Calculated properties

With r²SCAN, we obtain for Zr substituting for Rh at the Σ5 (310)[001] symmetric tilt grain boundary in RhAl with the CsCl structure (energetically preferred site, 0.84 nm² of boundary area per solute atom) a minimum Zr-Al distance from the solute of 2.80 Å, a minimum Zr-Rh distance from the solute of 2.81 Å and a Voronoi polyhedral volume of the Zr solute atom of 17.1 Å^3.